First-principles data

Crystal, Space group, System, Functional, Remark, Result
otherwise H-covered Si(110), -, "band of the Ge-Cl stretch of Cl bonded to Ge (one mode per cell) at the reacting site before the step Cl* + H* → HCl(g) (at two top atoms that face each other across a trough (Ge-Cl and Ge-H)), 1.3 nm² cell", r2SCAN+rVV10, -, wave number (harmonic) 370 cm⁻¹; harmonic vibrational frequency upon H-to-D isotopic substitution 370 cm⁻¹
CCHCO(ads) → CCHC(ads) + O(ads) on the Ir(100) surface, -, -, RPBE//rev-vdW-DF2, not checked against measurements, energy of reaction with all species adsorbed separately 0.97 eV
"Si-O cleavage in Si(CH2NH2)(OH)2-OSiH3, a model cluster for a low-k film or a monolayer of silane, by HF(aq) accompanied by H3O⁺", -, "3 further explicit waters, etchant at 1 mol/L, its parts already together, associative path", ωB97M-V/SMD//B3LYP-D4, this method missed its lab check, "free energy of the pre-reaction complex with respect to the isolated reactants at 25 °C -51.3 kJ mol⁻¹; Gibbs free energy of the first transition state (Si-F bond formation) relative to the separated reactants at 25 °C -24.8 kJ mol⁻¹; ΔG(INT1, adduct) at 25 °C relative to separated reactants -42.7 kJ mol⁻¹; Gibbs free energy change from the separated reactants to the second intermediate, an adduct, at 25 °C -39.2 kJ mol⁻¹; relative Gibbs energy of TS3 (Si-O scission, 25 °C, separated reactants = 0) -39.1 kJ mol⁻¹; product-complex free energy at 25 °C, referenced to the free reactants -61.1 kJ mol⁻¹"
[Hf(C2H2O3)(H2O)6]²⁺(aq), -, "dodecahedral, singlet, ligand bound by 1 alcohol O and 1 carboxyl O; ligand, in any protonation state: glycolate", B3LYP-D4/C-PCM with no outer waters, -, maximum harmonic vibrational wavenumber 3820 cm⁻¹
"bare tetragonal SrTiO3(001), SrO-ended", -, "ordered monolayer of the amine C4H11N (R-NH2 → RNH2*, R = butyl), 3.3 molecules per nm², 1 per cell", BEEF-vdW on rev-vdW-DF2 geometries, not checked against measurements, energy change per molecule on reaction of the gas with the uncoated surface (negative if energy is released) -0.66 eV
Al(N(CH3)2)2 adsorbed on Al-terminated D023-ZrAl3(110), -, -, RPBE//rev-vdW-DF2, the same calculation in rev-vdW-DF2 missed its lab check, formation energy w.r.t. Al(s) + CH4(g) + NH3(g) + H2(g) 3.12 eV
"In-Ga-Zn oxide (amorphous, 1:3:6 metal atomic ratio)", -, "Zn atom (bonded to 4 O; to 5 O without the defect; 3.28 Å from the defect) at an O vacancy with one H 2.3 Å away (charge -1; as H on metal; the missing O was bonded to 1 Ga and 3 Zn; the metals nearest to the vacant site are Ga at 1.5 Å, Zn at 1.7 Å, Zn at 1.7 Å, Zn at 2.6 Å and In at 3.4 Å)", r2SCAN meta-GGA, "not checked against measurements; a learned potential made the glass; metals trap two of the electrons, and in HSE06 such forms are almost never as stable as charge +1; without the cell's charged background, about 0.2 eV higher per unit of positive charge; with the core hole its sign may differ", initial-state chemical shift of the Zn 1s binding energy from its mean in the defect-free film 0.14 eV; defect-induced initial-state shift in the Zn 1s binding energy of the same atom 0.23 eV
m-ZrO2, -, "Ga_Zr–N_O, charge +3, spin 1/2, on the O site with 3 Zr at a mean 2.09 Å, about C1 symmetry, nucleus: Zr with 7 O at 2.03 to 2.43 Å, 3.44 Å from the atom with the most spin", DD-PBE0 on HSE06 geometries, the isotropic part lacks core polarization, Zr-91 spin-dipolar hyperfine constant A_dip (A∥ = A_iso + 2A_dip) -1.15 MHz
Ga-Zn-O in the amorphous phase (Ga:Zn at. ratio 2:1), -, "O atom (bonded to 2 Ga and 1 Zn; 3.18 Å from the defect) at interstitial H (charge -1; as H on metal; nearest metals Zn at 1.7 Å, Ga at 1.7 Å, Ga at 2.8 Å, Ga at 3.0 Å and Ga at 3.4 Å)", r2SCAN meta-GGA, such values missed their lab check; a learned potential made the glass; usually not the lowest form at this charge, ¹⁷O NMR quadrupolar coupling parameter C_Q 5.30 MHz; electric field gradient asymmetry parameter 0.30
TaB2, P6/mmm, Nb_Ta, optB86b-vdW on r2SCAN geometries, not checked against measurements, solution energy of Nb relative to bulk Nb and bulk Ta -0.28 eV
Nb, Im-3m, "Au migration by the vacancy mechanism, path: the lowest for long-range travel, on Nb's site, paired with a vacancy of Nb", r2SCAN meta-GGA, an unconfirmed saddle, activation energy for migration 1.05 eV
"breaking of the Si-Ge bond in a cluster model of SiGe, Si(OH)2F-GeH3, on reaction with HF2⁻ in the aqueous phase", -, "3 further explicit waters, etchant at 1 mol/L, associative path", r2SCAN-D4/SMD//B3LYP-D4, this method missed its lab check, "product-complex free energy at 25 °C, referenced to the free reactants -107.5 kJ mol⁻¹"
Ga-Zn-O in the amorphous phase (Ga:Zn at. ratio 1:2), -, "Zn atom (bonded to 4 O; 3.95 Å from the defect) at an O vacancy holding one H (charge +1; as H on metal; the missing O was bonded to 1 Ga and 2 Zn; nearest metals Ga at 1.8 Å, Zn at 1.9 Å, Zn at 2.6 Å, Zn at 3.4 Å and Ga at 3.4 Å)", r2SCAN meta-GGA, such values missed their lab check; a learned potential made the glass, ⁶⁷Zn NQCC (C_Q) 15.5 MHz; electric field gradient asymmetry parameter 0.38
gaseous Sc(NHMe)3, -, name: tris(methylamido)scandium, binary-encounter-Bethe (BEB) theory on G0W0 levels//ωB97X-D3(BJ), not checked against measurements, total electron ionization (EI) cross-section maximum 22.2 Å²; peak position of the electron-impact ionization cross section 72 eV
missing O atom with added H near the Al2O3-on-Ga-terminated-GaAs(001) interface, -, "0.1 Å into the amorphous Al2O3 from interface 1, the upper cation-terminated (001) face of GaAs against Al2O3", HSE06 hybrid DFT, one site in one model; includes a wider rearrangement of the stack; a lower structure may be missing; its depth differs with its charge; not checked against measurements, passivation energy ΔE_pass w.r.t. molecular H2 at EF − E_VBM = Eg/2 in GaAs (< 0 if exothermic) 0.25 eV
ZrN, Fm-3m, "under a constant hydrostatic pressure of 8 GPa, in tension along [111], other stresses relaxed, stress and strain counted from the hydrostatic state", r2SCAN meta-GGA, -, "σ_true (tension, ε = 1%) 3.41 GPa; σ_true (tension, ε = 2.5%) 8.58 GPa; σ_true (tension, ε = 5%) 17.1 GPa; σ_true (tension, ε = 7.5%) 25.7 GPa; σ_true (tension, ε = 10%) 34.3 GPa; σ_true (tension, ε = 12.5%) 42.7 GPa"
beryllium in place of an ruthenium atom in amorphous Ru70Ta30, -, mean over sites, RPBE on r2SCAN geometries, the same calculation in r2SCAN missed its lab check; a learned potential made the glass; some hops differ from the host atom's; sites were chosen for an easy hop of the host's atom, vacancy-hop activation energy relative to Ru self-diffusion (migration barrier difference minus binding energy) -0.04 eV
ZrSi2, Cmcm, "Na diffusing by the vacancy mechanism, on Si's site, paired with a vacancy of Si, axes c < a < b", r2SCAN meta-GGA, this method missed its lab check, Ea for diffusion at constant cv 1.29 eV
NiSi2, Fm-3m, Ni-Si divacancy, PBEsol + transition-state theory with r2SCAN vibrations, "the same calculation in r2SCAN missed its lab check on diffusion in compounds; an unusually large prefactor, for which the harmonic approximation is untested", base-10 logarithm of the defect diffusivity in cm²/s at 300 °C -13.1
TiAl2, Cmmm, "O_i–Vac_Al, vacancy on the 4j Al site, with the a axis shorter than b", RPBE, not checked against measurements, ΔEf relative to the most stable O site (Al-rich limit set by E_f = 0 for a native defect) 1.24 eV; ΔEf relative to the most stable O site (Ti-rich limit set by E_f = 0 for a native defect) 0.54 eV; ΔEf relative to the most stable O site (midpoint chemical potentials) 0.89 eV
N vacancy near the interface of Si3N4 deposited on the polar faces of Al0.25Ga0.75N, -, "5.0 Å into the amorphous Si3N4 from interface 1, the metal face, (0001), of Al0.25Ga0.75N against Si3N4, at a site bonded to 3 Si", r2SCAN meta-GGA, one site in one model; one charge is only metastable; the glass itself may hold the carrier; includes a wider rearrangement of the stack; the carrier is trapped on other atoms nearby; the same calculation in HSE06 missed its lab check, "E(+2/+1) − EV, with EV of Al0.25Ga0.75N 0.32 eV"
"In-Ga-Zn oxide (amorphous, 2:1:2 metal atomic ratio)", -, "Zn atom (bonded to 4 O; 3.81 Å from the defect) at an O vacancy holding one H (charge +1; as H on metal; the missing O was bonded to 1 In, 1 Ga and 1 Zn; nearest metals Ga at 1.9 Å, Zn at 2.2 Å, Zn at 2.7 Å, In at 3.0 Å and Ga at 3.7 Å)", LAK on r2SCAN geometries, "such values missed their lab check; a learned potential made the glass; the sign means little, as η is near 1", ⁶⁷Zn NQCC (C_Q) 22.3 MHz
amorphous In-Ga-Zn oxide (In:Ga:Zn = 3:1:2), -, "O atom (bonded to 2 In and 1 Ga; 2.62 Å from the defect) at an O vacancy holding two H (charge 0; as two H on metals; the missing O was bonded to 4 In; nearest metals In at 2.1 Å, In at 2.2 Å, In at 2.5 Å, In at 2.5 Å and Ga at 3.6 Å)", r2SCAN meta-GGA, not checked against measurements; a learned potential made the glass; with the core hole its sign may differ, initial-state chemical shift of the O 1s binding energy from its mean in the defect-free film 0.47 eV; defect-induced initial-state shift in the O 1s binding energy of the same atom 0.42 eV
zinc-blende AlP, F-43m, "Ru_Al, charge +1, no free-carrier scattering, 1e20 defects/cm³", HSE06 (partly with r2SCAN force constants) + T-matrix and Boltzmann transport, the same calculation in r2SCAN missed its lab check on dopants that give free carriers, "κL (300 K, defect mass perturbation only) 50.5 W/(m K)"